Simulation summary

At the DFT-PBEsol level, ordered ZnS0.5Se0.5 (R-3m) shows a frequency of the lowest Γ-point optical mode (negative values denote imaginary frequencies) of -54.48 1/cm.